Computed values

PET-OMAD-S (machine-learned potential) predicts that the Hf-Ag-In compound HfAg2In in Fm-3m, no. 225 has an E_form of -0.09 eV/atom.

PET-OMAD-S (machine-learned potential) predicts that the Ru-Cu-Al compound RuCuAl in F-43m, no. 216 has an E_form of 0.25 eV/atom.

DFT-PBEsol gives the Cd-In compound CdIn in Fd-3m, no. 227 an E_form of 0.07 eV/atom.

DFT (LDA) gives Ti4C3N in Pm-3m an E_form of -1.29 eV/atom.

PET-OMAD-S (machine-learned potential) gives ordered Sc0.5Al0.5N in P-4m2, no. 115 an E_form of -1.51 eV/atom.

PBEsol+D3 gives Al2GaP2Sb in Cm, no. 8 (remark: doubtful: it includes the strain energy of another functional's geometry) an E_form of -0.33 eV/atom.

DFT-PBEsol predicts that the Au-Ag-In compound AuAg2In in P-3m1, no. 164 has an E_form of 0.02 eV/atom.

DFT (r2SCAN) gives antifluorite Mg2Sn in Fm-3m an E_form of -0.26 eV/atom. In the lab, Mg2Sn (Fm-3m) shows a formation enthalpy of -80.6 kJ/mol, or -0.278 eV/atom.

DFT-PBEsol gives InGa2PAs2 in I-4m2 an E_form of -0.27 eV/atom.

MACE-MPA-0 (machine-learned potential) gives the nickel cadmium nitride Ni3CdN in Pm-3m, no. 221 an E_form of -0.04 eV/atom.

PET-OMAD-S (machine-learned potential) gives CdZnSSe in R3m an E_form of -0.66 eV/atom.

DFT-PBE gives the Ti-Cu-Ga compound Ti2CuGa in I4/mmm, no. 139 (remark: doubtful: it includes the strain energy of another functional's geometry) an E_form of -0.28 eV/atom.

PET-OMAD-S (machine-learned potential) gives the yttrium gallium nitride YGaN2 in I-42d, no. 122 an E_form of -1.00 eV/atom.

r²SCAN+SOC predicts that the Ti-Ta-Cu compound TiTaCu2 in P-6m2, no. 187 (remark: doubtful: it includes the strain energy of another functional's geometry) has an E_form of 0.23 eV/atom.

PET-OMAD-S (machine-learned potential) predicts that TiNb3C4 in Pm-3m has an E_form of -0.73 eV/atom.

DFT-PBEsol gives the barium lead phosphide BaPb2P2 in P-3m1, no. 164 an E_form of -0.34 eV/atom.